Simulation summary

Within HSE06, scheelite HfGeO4 is found to have a static dielectric constant of 15.6.
Y2ZrO5 (Pnma) was studied in r2SCAN, where its static dielectric constant equals 20.3.
Within HSE06, Ba3La4O9 (R3) is found to have a static dielectric constant of 30.3.
Cd2V2O7 (C2/m) was studied in HSE06, where its static dielectric constant equals 12.4.
Within r²SCAN, with HSE06's ε∞, orthorhombic Ca3Mn2O7 (Cmc2_1) is found to have a static dielectric constant of 25.4.
Y15GaGe16O56 (Cm) was studied in r2SCAN, where its static dielectric constant equals 16.9.
Within r²SCAN+D4, Hg2SiO4 (Fddd) is found to have a static dielectric constant of 9.7.
α-MoO3 was studied in r²SCAN+D4, where its static dielectric constant equals 15.1. In the lab, it shows a static permittivity of 35 (298 K).
β-Li2SnO3 was studied in r2SCAN, where its static dielectric constant equals 19.3.
Sr2LaSbO6 (P2_1/c) was studied in HSE06, where its static dielectric constant equals 18.6. In experiments on Sr2LaSbO6 (cubic), the static permittivity is 13.6 (at 1 MHz).
Within r2SCAN, Ruddlesden-Popper Ba2SnO4 (I4/mmm) is found to have a static dielectric constant of 17.4.
Within r2SCAN, quartz-type BAsO4 (P3_121) is found to have a static dielectric constant of 6.6.
Y2O2(O2) (C2/m) was studied in r2SCAN, where its static dielectric constant equals 11.6.
Fr3As2Cl9 (Pnma) was studied in r²SCAN+rVV10, where its static dielectric constant equals 16.9.
Within r2SCAN, Bi6MoO12 (R-3) is found to have a static dielectric constant of 77.4.
Within HSE06, NiSnO3 (R-3) is found to have a static dielectric constant of 10.2. Experiment gives NiSnO3 (phase not stated) a static permittivity of 10 (ceramic, 293 K, at 1 MHz, high dielectric loss).
Within r2SCAN, Ca3BN3 (P4/mmm) is found to have a static dielectric constant of 15.7.
YBiO3 (R3c) was studied in HSE06, where its static dielectric constant equals 14.8.